formula & symmetry & system & theory & remark & highest optical phonon frequency at Γ [cm^-1] \\
\hline
AlGa₄PAs₄ & R3m & -2.25% isotropic strain within the (0001) plane & HSE06 & without LO-TO splitting & 447 \\
Al₂B₅N₆P & R3m & -1.5% isotropic strain within the (0001) plane & PET-OMat-S (machine-learned potential) & without LO-TO splitting & 1172 \\